{"formula": "LiCa2C3H (110)", "sg": "P4/mbm, #127", "case": "terminated by a half layer of Li2H2 over Ca", "xc": "r²SCAN", "calculated band gap energy at the crystal face [eV]": 0.62}
{"formula": "Ba3Sb2S7", "sg": "C2/c, #15", "case": "interstitial H atom, Δμ at the growth limit of lowest defect ΔHf", "xc": "r²SCAN+rVV10 with HSE06 band edges", "formation energy (charge +1, Fermi level at VBM) [eV]": 0.06, "formation energy (charge -1, Fermi level at VBM) [eV]": 2.53}